First-principles data

Task: estimate the rev-vdW-DF2 result for BH2Cl adsorbed on the Ru(0001) surface.
Answer: shortest bond from adsorbate B to surface Ru 2.16 Å, shortest bond from adsorbate H to surface Ru 1.79 Å, shortest bond from adsorbate Cl to surface Ru 2.50 Å, B-H bond length within the adsorbate 1.34 Å and B-Cl bond length within the adsorbate 1.87 Å